Calculated properties

SiHCl3* dissociation to SiCl3* + H* on the Ni/Si termination of NiSi(111), Cp-precovered at 1.9 nm⁻², 1.54 nm² cell by harmonic transition-state theory on RPBE//rev-vdW-DF2 (remark: the saddle is mainly another motion than the bond's breaking; may be too fast, as any rise to the separated fragments isn't counted; the reactant is unbound in this method, so this means little) => log10 of the forward rate constant in s⁻¹ at 200 °C 7.0, log10 of the forward rate constant in s⁻¹ at 300 °C 7.8, log10 of the forward rate constant in s⁻¹ at 400 °C 8.4
gas-phase reaction of Mo(CO)5 with H2S giving the oxidative-addition product MoH(SH)(CO)5 by ωB97X-D3(BJ) => activation entropy at 298 K and 1 bar relative to the separated reactants on the singlet surface -137.1 J/(mol K), zero-point energy correction to the activation enthalpy from separated reactants (singlet pathway) -0.1 kJ/mol
gas-phase abstraction by CH3 from the ruthenium complex Ru(cymene)(chd), yielding Ru(cyclo[C(CH(CH2)(CH3))CHCHC(CH3)CHCH])(chd) and CH4, chd: 1,3-cyclohexadiene, cymene: p-cymene by transition-state theory with Eckart tunneling on ωB97M-V//ωB97X-D3(BJ) (remark: not checked against measurements) => log₁₀ reaction probability per collision (100 °C, high-pressure limit) -10.7, log₁₀ reaction probability per collision (200 °C, high-pressure limit) -9.5, log₁₀ reaction probability per collision (300 °C, high-pressure limit) -8.7, log₁₀ reaction probability per collision (400 °C, high-pressure limit) -8.0
wet-chemical oxidation of the Ge-Ge bond in the germanium model cluster GeH(GeH3)(OH)-GeH3 by aqueous H2O2 containing HF, 3 further explicit waters, etchant at 1 mol/L, its parts already together, multistep oxidation by PBE0-D3(BJ)/SMD//B3LYP-D4 (remark: this method missed its lab check) => Gibbs free energy of the reactant complex relative to the separated reactants at 25 °C 11.1 kJ/mol, ΔG(INT) vs. separated reactants (adduct, 25 °C) 25.7 kJ/mol, Gibbs free energy of TS2 (Ge–O formation, Ge–Ge and O–O cleavage, H transfer) relative to the separated reactants at 25 °C 123.2 kJ/mol, Gibbs free energy of the product complex relative to the separated reactants at 25 °C -350.7 kJ/mol
clean Ag(111) single-crystal surface, ordered monolayer of the amine C8H19N (R-NH2 → RNH2*, R = octyl), 4.63 molecules per nm², 1 per cell by optB88-vdW on rev-vdW-DF2 geometries (remark: this kind of calculation missed its lab check; such changes were mostly too negative; noisy by about 0.05 eV) => coating-induced work function change -2.47 eV
amorphous oxide of In and Zn in the atomic ratio 1:2, Zn atom (with a share of the trapped electrons; neighbours O at 1.98, 2.03 and 2.19 Å; nearest metal Zn at 2.60 Å; 1.46 Å from the defect) at an O vacancy with one H 2.9 Å away (charge -1; as H on metal; the missing O was bonded to 4 Zn; the metals nearest to the vacant site are Zn at 1.5 Å, Zn at 1.6 Å, Zn at 1.8 Å, Zn at 2.3 Å and Zn at 3.2 Å) by r2SCAN (remark: not checked against measurements; a learned potential made the glass; it may ionize in a larger cell; metals trap two of the electrons, and in HSE06 such forms are almost never as stable as charge +1; without the cell's charged background, about 0.2 eV higher per unit of positive charge; with the core hole its sign may differ) => Zn 1s XPS binding energy shift (initial-state approximation) referenced to the mean of all Zn sites in the defect-free film 0.62 eV, Zn 1s BE shift (initial state only, same atom, defective minus pristine) 0.94 eV
clean Cu2O(111), C atom (bonded to H, 2 C and Hf; one of 5 alike) of intact adsorbed HfCp(NMe2)3, coverage 0.81 per nm² by r2SCAN on r2SCAN+rVV10 geometries (remark: another termination may be more stable; the surface is metastable, as it has a lower form; partly dissociated, with a bond stretched by over 18%) => ground-state Bader charge of C -0.16 e
zirconium nitride ZrN [Fm-3m], random distribution of Ru on the Zr sublattice, 12.0 per 100 lattice sites, or 24% of the Zr sites by r2SCAN on PBEsol geometries => DOS at EF 0.25 states/(eV atom)
alpha-SnO, Na–H defect pair (Na_Sn–H_i), charge 0, atom: Sn with 3 O at 2.11 to 2.20 Å, 3.7 Å from the defect by HSE06 ΔSCF on r2SCAN geometries (remark: such values missed their lab check, which had only other elements) => ΔBE(Sn 3d) vs. defect-free bulk 0.04 eV
tetragonal BaTiO3 [P4mm], substitutional Pt impurity at the Ti site by HSE06 (remark: the perfect host is probably unstable at 0 K; this charge state isn't settled) => nearest-neighbor Pt-O distance (charge state +4) 1.88 Å, Pt displacement from the ideal lattice site, charge state +4 0.16 Å, nearest-neighbor Pt-O distance (charge state +2) 1.86 Å, Pt displacement from the ideal lattice site, charge state +2 0.18 Å, nearest-neighbor Pt-O distance (charge state +1) 1.95 Å, Pt displacement from the ideal lattice site, charge state +1 0.17 Å
amorphous indium gallium zinc oxide with an atomic ratio of In:Ga:Zn = 5:1:3, O atom (bonded to 4 In; 3.51 Å from the defect) at an O vacancy holding one H (charge +1; as H on metal; the missing O was bonded to 4 In; nearest metals In at 2.0 Å, In at 2.0 Å, In at 2.3 Å, In at 3.6 Å and In at 3.6 Å) by HSE06 on r2SCAN geometries (remark: such values missed their lab check; a learned potential made the glass) => nuclear quadrupole coupling constant C_Q of ¹⁷O 4.35 MHz
reaction Al(hfac)I* → AlI* + hfac* on Al/Cu-terminated θ-CuAl2(101), hfac: hexafluoroacetylacetonate by RPBE//rev-vdW-DF2 (remark: this method puts whole depositions too far uphill; the surface itself rearranges) => reaction energy with each species adsorbed separately 0.95 eV
amorphous SiO2 with 4.1 OH per nm², etch step (*O)2Si(OH)2 + HF(g) + H2O(g) → (*O)SiF(OH)2 + *OH + H2O(g) (HF breaking the Si-O back bond, with H2O as the proton's relay), at a site where one Si atom starts bonded to O at 1.60, O at 1.63, O at 1.64, O at 1.64 Å, 1.45 nm² cell by r2SCAN+rVV10 (remark: one patch of a glass that a learned potential made; one site of one small amorphous model; the surface is metastable, as it has a lower form) => d(Si–F) of the new bond in the product 1.60 Å, d(O–H) of the new bond in the product 0.96 Å
zinc blende BP [F-43m], substitutional Er impurity at the B site, with the pure elements as reservoirs by r2SCAN with HSE06 band edges (remark: not converged with the cell's size; the guest's 4f shell is frozen; not checked against measurements) => ΔHf (EF = E_VBM + Eg/2) 5.19 eV, thermodynamically stable charge state at EF = E_VBM + Eg/2 0.00 e
the gas-phase protolysis RuCl4 + H2O2 → Ru(OOH)Cl3 + HCl by transition-state theory with Eckart tunneling on r2SCAN-D4//ωB97X-D3(BJ) (remark: the same calculation in ωB97M-V missed its lab check on rates; a ground state's spin is unsure; spin-contaminated; part of the path wasn't followed, so the barrier may be higher) => log10 rate constant (cm3 molecule-1 s-1, 100 °C, high-P limit) -13.4, log10 rate constant (cm3 molecule-1 s-1, 200 °C, high-P limit) -13.5, log10 rate constant (cm3 molecule-1 s-1, 300 °C, high-P limit) -13.6, log10 rate constant (cm3 molecule-1 s-1, 400 °C, high-P limit) -13.5
amorphous Ga2O3, O atom (bonded to 3 Ga; 3.90 Å from the defect) at interstitial H (charge -1; as H on metal; nearest metals Ga at 1.5 Å, Ga at 2.2 Å, Ga at 2.7 Å, Ga at 2.8 Å and Ga at 2.9 Å) by r2SCAN (remark: such values missed their lab check; a learned potential made the glass; usually not the lowest form at this charge) => nuclear quadrupole coupling constant C_Q of ¹⁷O 3.27 MHz, quadrupolar asymmetry parameter ηQ 0.56